First-principles data

## bare monoclinic HfO2(-111), Cl atom (bonded to Hf of the surface) of the adsorbed product of the step SiCl3* → SiCl2* + Cl* (earlier: Si2Cl6 dissociates at its bond to SiCl3; SiCl3 = trichlorosilyl), coverage 0.76 per nm²
HSE06 ΔSCF on r2SCAN+rVV10 geometries results
remark: its lab check passed, but had no case like this; the product may have lower forms
Cl 2p3/2 binding energy (referenced to the vacuum level of the adsorbate-free surface, calibrated to one measured line): 203.07 eV

## α-cristobalite SiO2(101) with 4.9 single silanols per nm², Cl atom (bonded to W; one of 2 alike) of intact adsorbed WO2Cl2, coverage 0.61 per nm²
r2SCAN ΔSCF on r2SCAN+rVV10 geometries results
remark: its lab check passed, but had no case like this
Cl 2p3/2 binding energy (referenced to the vacuum level of the adsorbate-free surface, calibrated to one measured line): 205.68 eV

## a-Al2O3 (7.2 F/nm²), Cl atom (bonded to Si, and to Al of the surface) of intact adsorbed SiHCl3, 0.90 nm⁻² coverage
HSE06 ΔSCF on r2SCAN+rVV10 geometries results
remark: its lab check passed, but had no case like this; one small patch, and a learned potential made the glass; the surface is metastable, as it has a lower form; at best metastable, as a reacted form is lower
Cl 2p3/2 binding energy (referenced to the vacuum level of the adsorbate-free surface, calibrated to one measured line): 207.03 eV